Calculated properties

Calculations on Al at the Σ3 (110) twist grain boundary in bcc Mo (substituting for Mo, 4.75 solute atoms per nm²) with r2SCAN meta-GGA (remark: the solute's site lies off the boundary plane) yield a shortest Al-Mo distance of 2.68 Å, a shortest Al-Al distance of 2.73 Å, a Bader charge of the Al solute of 0.94 e and an expansion normal to the boundary, relative to the clean one of -0.04 Å.